DFT results

HSE06 hybrid DFT run on intermetallic ScNi4Cu in F-43m, neutral V_Cu defect, 24 atoms per supercell, pure elements as reference (remark: doubtful: it includes the strain energy of another functional's geometry) finished: formation energy E_f = 1.6 eV
PBEsol+D3(BJ) run on MgZn3O4 in I4/mmm, (100) surface, 4.3 Å film (remark: doubtful: it includes the strain energy of another functional's geometry) finished: surface formation energy = 1.5 J/m2
r²SCAN+rVV10 run on chalcopyrite ZnSiP2 in I-42d, Ru substituting for Zn, 6.25% Ru finished: M_tot per cell = 2 μB, maximum local spin moment = 0.791 μB
GGA-PBEsol run on Sr2MgPd3Ge4 (strontium magnesium palladium germanide) in C222, La_Sr defect, on 1 of 6 sublattice sites finished: substitutional energy = -0.9 eV
OFR2 run on Ru2PN3 in Pm finished: formation energy from the elements = 0.0 eV atom⁻¹
PET-OMAD-S (machine-learned potential) run on BeZn3Te4 (beryllium zinc telluride) in P-4m2, P_Te defect (next to 2 Be and 2 Zn), on 1 of 16 sublattice sites finished: substitutional energy = 0.7 eV
PBEsol+D3(BJ) run on ordered In0.8Al0.2N in I-4m2, (100) surface, 6.9 Å slab (remark: doubtful: the cells may differ in a second way, such as a distortion that only some of them made, so their differences needn't come from the stated change) finished: VBM depth below vacuum = 5.3 eV
HSE06 hybrid DFT run on Ca6Si2O in P21/c, Sr_Ca defect (site 1 of 3), on 1 of 24 sublattice sites finished: calculated largest spacing between adjacent energy levels near the Fermi level = 0.767 eV, calculated energy separation between the highest filled and lowest empty states = 0.767 eV
r2SCAN meta-GGA run on Ca3ZnIn4N4 (calcium zinc indium nitride) in I4mm finished: formation energy from the elements = -0.4 eV atom⁻¹
r2SCAN meta-GGA run on Au4Cu5Zn in C2/m, (010) surface, 3.9 Å film finished: work function Φ = 4.9 eV
HSEsol run on Mn4OsGe (manganese osmium germanide) in Cmmm finished: calculated energy gap = 0.0 eV
HSE06 hybrid DFT run on Be3CdZn2Te6 (beryllium cadmium zinc telluride) in P3m1, Br_Te defect (site 2 of 6), on 1 of 24 sublattice sites (remark: doubtful) finished: calculated largest spacing between adjacent energy levels near the Fermi level = 1.177 eV, M_tot per cell = 0.500 μB, maximum local spin moment = 0.023 μB
DFT-LDA run on URhIn in P-62m finished: magnetization M = 0.6 Bohr magnetons per atom
r2SCAN meta-GGA run on intermetallic BaMg2PtAu in I4mm, (100) surface, 8.7 Å slab finished: surface formation energy = 0.9 J/m2
GGA-PBEsol run on Mo6AgSe8 (molybdenum silver selenide) in R-3, neutral V_Se defect (next to 4 Mo), 30 atoms per supercell, pure elements as reference finished: formation energy E_f = 2.3 eV
GGA-PBEsol run on Y8ZnTe4Se3 in R-3m, neutral Te interstitial, 32-atom cell, from the pure elements (remark: doubtful) finished: formation energy E_f = 0.7 eV
SG4 run on intermetallic CaY3, (0001) surface slab, film thickness ca. 11 Å, {0001} surface in the underlying hexagonal setting, La substitution at the outermost Ca positions finished: mean density of states in a window of roughly ±0.2 eV centred on EF = 1.984 states/eV per atom
MS1 run on Ta5MoIr6 in Pm (remark: doubtful: it includes the strain energy of another functional's geometry) finished: ΔH_mix relative to MoIr (Pmma) and TaIr (Pmma) = -8.501 meV atom⁻¹
r2SCAN meta-GGA run on NbMoCo8Al2 in P3m1, neutral Mo-on-Al antisite (next to 3 Al, 12 Co and 1 Mo), 36-atom cell, from the pure elements finished: formation energy E_f = 0.6 eV
HSE06 hybrid DFT run on ZrTiI4, neutral I vacancy (site 2 of 4) in a sheet, 36-atom cell finished: electron affinity (EA) = 3.5 eV
HSE06 hybrid DFT run on Hf2SnSe6 (hafnium tin selenide), neutral V_Se defect in a sheet, 36-atom host supercell finished: calculated largest spacing between adjacent energy levels near the Fermi level = 1.073 eV, calculated energy separation between the highest filled and lowest empty states = 1.073 eV
BEEF-vdW run on LaZrNO2 in Pnma, neutral O_i defect, 40 atoms per supercell, pure elements as reference (remark: doubtful: it includes the strain energy of another functional's geometry) finished: formation energy E_f = -0.9 eV
HISS run on Hg2Zn3Se2Te3 in R3m, (11-20) surface, 4.3 Å slab finished: calculated lowest direct bandgap = 2.789 eV
GGA-PBEsol run on Fe4Al3Ge (iron aluminum germanide) in P4/mmm, Ga_Al defect (site 2 of 2), on 1 of 12 sublattice sites finished: substitutional energy = 0.5 eV